DFT results

compound, symmetry, method, volume [Å³/atom]
Lu2MnTiO6, P21/c, r2SCAN+U, 11.4